DFT results

Within r2SCAN + spin-orbit coupling, Sr2ZnSbP (Cmc21, No. 36) (remark: The undoped crystal's own electrons and holes change the coefficient by 10 μV/K or more up to 10¹⁸ per cm³ at 600 K and up to 10¹⁹ at 900 K, and the second set's often at heavier doping and lower temperature too. Those values hang on the gap, and on giving electrons and holes the same relaxation time. r2SCAN usually makes a gap too narrow. HSE06 gives these bands a gap of 0.62 eV) is found to have an intrinsic thermopower at 300 K with a scattering rate proportional to the density of states of 567 μV/K, an intrinsic thermopower at 600 K with a scattering rate proportional to the density of states of 294 μV/K and an intrinsic thermopower at 900 K with a scattering rate proportional to the density of states of 196 μV/K. marcasite-type RuP2 (Pnnm, No. 58) was studied in r2SCAN + spin-orbit coupling (remark: The undoped crystal's own electrons and holes change the coefficient by 10 μV/K or more up to 10¹⁸ per cm³ at 600 K and up to 10¹⁹ at 900 K, and the second set's often at heavier doping and lower temperature too. Those values hang on the gap, and on giving electrons and holes the same relaxation time. r2SCAN usually makes a gap too narrow. HSE06 gives these bands a gap of 1.05 eV), where its intrinsic thermopower at 300 K with a scattering rate proportional to the density of states equals 514 μV/K, its intrinsic thermopower at 600 K with a scattering rate proportional to the density of states equals 156 μV/K and its intrinsic thermopower at 900 K with a scattering rate proportional to the density of states equals -7 μV/K. Within r2SCAN + spin-orbit coupling, Sr3GaP3 (Cmce, No. 64) (remark: The undoped crystal's own electrons and holes change the coefficient by 10 μV/K or more up to 10¹⁸ per cm³ at 900 K, and the second set's often at heavier doping and lower temperature too. Those values hang on the gap, and on giving electrons and holes the same relaxation time. r2SCAN usually makes a gap too narrow. HSE06 gives these bands a gap of 1.37 eV) is found to have an intrinsic thermopower at 600 K with a scattering rate proportional to the density of states of -647 μV/K and an intrinsic thermopower at 900 K with a scattering rate proportional to the density of states of -501 μV/K. chalcopyrite CuGaS2 was studied in r2SCAN + spin-orbit coupling, where its intrinsic thermopower at 900 K with a scattering rate proportional to the density of states equals -687 μV/K.